the reaction SiFI2* → SiI2* + F* on Si/Ti-terminated Ti5Si3(0001) / optB88-vdW//rev-vdW-DF2 (remark: the same calculation in rev-vdW-DF2 missed its lab check; the program warned about an electronic state; the saddle has no imaginary mode on a rigid slab; the barrier may be too low, as DFT didn't follow the whole path) / Ea from the adsorbed reactant: 0.65 eV
CH₃CH₂CH₂CH(ads) → CH₃CH₂CH₂C(ads) + H(ads) on CoSi₂(110) with mixed Co/Si termination / r²SCAN+rVV10//rev-vdW-DF2 (remark: the same calculation in rev-vdW-DF2 missed its lab check) / Ea from the adsorbed reactant: 1.43 eV
the reaction RuO* → Ru* + O* on Al/Ru-terminated RuAl(110) / r²SCAN+rVV10//rev-vdW-DF2 (remark: the same calculation in rev-vdW-DF2 missed its lab check; the slab's lower magnetic state isn't used) / Ea from the adsorbed reactant: 0.19 eV
the reaction CH3CH(CH3)NCH* → CH3C(CH3)NCH* + H* on Al-terminated NiAl(100) / r²SCAN+rVV10//rev-vdW-DF2 (remark: the same calculation in rev-vdW-DF2 missed its lab check) / Ea from the adsorbed reactant: 1.08 eV